Calculated properties

C$_{3}$H$_{9}$ClSn (No. 11) was studied in rVV10, where its average volume per atom equals 11.4 Å3/atom.